First-principles data

When Ir-193 Mossbauer data on Sn2AuIrLa in P2_1/m is calculated with r2SCAN, the Ir isomer shift relative to Ir metal is 0.10 mm/s.
When C8H8ClNO6 in P-1 is calculated with r²SCAN+rVV10 shifted to the HSE06 gap, the refractive index n (λ → ∞) is 1.77, the ε_inf is 3.12, the index of refraction at 589 nm is 1.82, the long-wavelength birefringence is 0.466, the birefringence at a wavelength of 589 nm is 0.561 and the Abbe value is 16.
When BeBa2As2 in Ibam is calculated with HSE06, the computed minimum direct energy gap is 1.12 eV and the computed Eg (with SOC) is 1.05 eV.
We ran r²SCAN shifted to the HSE06 gap on columbite-type V2CdO6 and found that its lowest photon energy with direct absorption coefficient α_dir ≥ 1 μm⁻¹ is 3.75 eV, its computed optical absorption onset relative to Eg is 0.05 eV, its lowest photon energy with direct absorption coefficient α_dir ≥ 10 μm⁻¹ is 3.88 eV, its α_dir(589 nm) is 0.00 per μm and its ideal solar cell efficiency for a 0.5 μm thick absorber with direct absorption only is 0.4 %.
When VGa2FeO6 in C2/c is calculated with r²SCAN+U, the net magnetic moment μ is 0.0 μB per atom.
We ran r2SCAN on Ba2Pd6ZnIn in R-3 and found that its ε′(633 nm) is -1.6 and its imaginary part of the dielectric function at 633 nm is 13.
When Sn2Sc6As in P-62m is calculated with r2SCAN, the g(EF) is 0.87 per eV per atom.
We ran r2SCAN on Fe25Si9 in P-3 and found that its volume is 12 A^3/atom.
When MnSnWO6 in P-31c is calculated with r²SCAN+U shifted to the HSE06 gap, the refractive index n (λ → ∞) is 2.20, the ε_inf is 4.83, the index of refraction at 589 nm is 2.31, the long-wavelength birefringence is 0.143, the birefringence at a wavelength of 589 nm is 0.164 and the Abbe value is 13.
When Cd5GeCl12 in C2/m is calculated with r²SCAN+rVV10, the electron effective mass parallel to the layers is 0.49 m_e, the conduction-band density-of-states effective mass is 0.56 m_e, the conduction band effective density of states Nc at 300 K is 1e+19 cm^-3, the spacing of the two lowest CBs is 0.61 eV, the hole effective mass mh* is 6.6 m_e and the in-plane hole effective mass is 5.6 m_e.
When LaIrAsF in P4/nmm is calculated with r2SCAN, the n(La 5d) per atom summed over filled states is 1.6, the mean energy of the filled lanthanum 5d states measured from the Fermi level is -3.66 eV, the n(La 4f) per atom summed over filled states is 0.2, the mean energy of the filled lanthanum 4f states measured from the Fermi level is -2.60 eV, the n(Ir 5d) per atom summed over filled states is 7.8 and the mean energy of the filled iridium 5d states measured from the Fermi level is -3.60 eV.
We ran r2SCAN on Al5PdY3 in P-62m and found that its g(EF) is 0.29 per eV per atom.
We ran HSE06 on cubic ZrO2 in Fm-3m and found that its computed bandgap is 5.0 eV. As measured, ZrO2 (Fm-3m) has a band gap of 5.8 eV (cubic fluorite, indirect).
We ran r2SCAN on Al3RhZr3Si2 in P-62m and found that its absorptive part of the interband relative permittivity at 0.5 eV is 56, its absorptive part of the interband relative permittivity at 0.75 eV is 40, its absorptive part of the interband relative permittivity at 1 eV is 32, its absorptive part of the interband relative permittivity at 1.25 eV is 25, its absorptive part of the interband relative permittivity at 1.5 eV is 20 and its absorptive part of the interband relative permittivity at 2 eV is 23.
When Mg2CrTaN4 in P2/m is calculated with r2SCAN, the shear modulus μ is 165 GPa, the Young modulus is 393 GPa, the Poisson coefficient is 0.19, the crystallographic density Dx is 7.03 g/cc, the bulk modulus under hydrostatic loading is 213 GPa and the AU is 0.13.
When SrSiO3 in P-1 is calculated with r2SCAN, the elastic tensor component C11 is 130 GPa, the elastic tensor component C12 is 42.6 GPa, the elastic tensor component C13 is 42.4 GPa, the elastic tensor component C22 is 148 GPa, the elastic tensor component C23 is 36.8 GPa and the elastic tensor component C33 is 160 GPa.
When Na2AcScTe4 in P2/m is calculated with r²SCAN shifted to the HSE06 gap + SOC, the refractive index n (λ → ∞) is 2.64, the ε_inf is 6.95, the index of refraction at 589 nm is 3.19, the long-wavelength birefringence is 0.196, the birefringence at a wavelength of 589 nm is 0.539 and the lowest photon energy with direct absorption coefficient α_dir ≥ 1 μm⁻¹ is 2.13 eV.
When Ta3PbS6 in P6_3/mcm is calculated with r2SCAN, the formation energy per atom is -1.2 eV per atom.
When C7H3ClN4 in P2_1/c is calculated with r²SCAN+rVV10, the average QTAIM charge of C is 0.65 e, the average QTAIM charge of H is 0.27 e, the average QTAIM charge of N is -1.30 e and the average QTAIM charge of Cl is -0.19 e.
When BaGeO3 in P-1 is calculated with r2SCAN, the average QTAIM charge of Ba is 1.64 e, the average QTAIM charge of Ge is 2.41 e and the average QTAIM charge of O is -1.35 e.
When TiBa2S4 in I4/mmm is calculated with r²SCAN+rVV10, the splitting of the top two valence bands is 0.12 eV.
We ran r2SCAN on La2SiO4Te in Pbcm and found that its n(O 2p) per atom summed over filled states is 4.9, its band center ε_2p − E_VBM of occupied O states is -4.70 eV, its n(Te 5s) per atom summed over filled states is 1.7, its band center ε_5s − E_VBM of occupied Te states is -10.16 eV, its n(Te 5p) per atom summed over filled states is 4.6 and its band center ε_5p − E_VBM of occupied Te states is -1.51 eV.
When HfLi4GeO6 in C2 is calculated with r²SCAN shifted to the HSE06 gap, the lowest photon energy with direct absorption coefficient α_dir ≥ 1 μm⁻¹ is 5.96 eV, the computed optical absorption onset relative to Eg is 0.12 eV, the lowest photon energy with direct absorption coefficient α_dir ≥ 10 μm⁻¹ is 6.51 eV, the α_dir(589 nm) is 0.00 per μm and the ideal solar cell efficiency for a 0.5 μm thick absorber with direct absorption only is 0.0 %.
We ran r²SCAN+rVV10 on MnNiZnTe3 in P2_1/m and found that its n(Zn 3d) per atom summed over filled states is 10, its mean energy of the filled zinc 3d states measured from the Fermi level is -7.46 eV, its n(Ni 3d) per atom summed over filled states is 8.9, its mean energy of the filled nickel 3d states measured from the Fermi level is -2.12 eV, its n(Mn 3d) per atom summed over filled states is 5.5 and its mean energy of the filled manganese 3d states measured from the Fermi level is -3.28 eV.
When HfCu2NaCl8 in P-1 is calculated with r²SCAN+rVV10, the electron effective mass parallel to the layers is 12 m_e, the conduction-band density-of-states effective mass is 11 m_e, the conduction band effective density of states Nc at 300 K is 8.9e+20 cm^-3, the energy distance to the next-lowest conduction band with the same spin orientation is 2.35 eV, the hole effective mass mh* is 3.3 m_e and the in-plane hole effective mass is 2.2 m_e.
We ran r2SCAN on In4Au7Pd in P-1 and found that its g(EF) is 0.32 per eV per atom.
We ran r²SCAN+rVV10 on Pd2BaSb2 in P2_1/m and found that its absorptive part of the interband relative permittivity at 3 eV is 8.0 and its absorptive part of the interband relative permittivity at 5 eV is 7.7.
When CdCa3Br8 in R-3m is calculated with r²SCAN+rVV10 shifted to the HSE06 gap, the ordinary refractive index at 589 nm is 1.88 and the refractive index at 589 nm for light polarized along c is 1.85.
When Y4AuS3 in Cmmm is calculated with r2SCAN, the absorptive part of the interband relative permittivity at 0.5 eV is 39, the absorptive part of the interband relative permittivity at 0.75 eV is 30, the absorptive part of the interband relative permittivity at 1 eV is 25, the absorptive part of the interband relative permittivity at 1.25 eV is 17, the absorptive part of the interband relative permittivity at 1.5 eV is 14 and the absorptive part of the interband relative permittivity at 2 eV is 10.
We ran r2SCAN on BeCs2F4 in Pnma and found that its splitting of the top two valence bands is 0.00 eV.
When Rh2YCa in P4/mmm is calculated with r2SCAN, the incompressibility is 89 GPa.
We ran r2SCAN on Ba3Pd2Au4 in C2/m and found that its Fermi-level DOS projected onto Ba 5d orbitals (per eV per Ba atom) is 0.37, its Fermi-level DOS projected onto Pd 4d orbitals (per eV per Pd atom) is 0.19 and its Fermi-level DOS projected onto Au 5d orbitals (per eV per Au atom) is 0.065.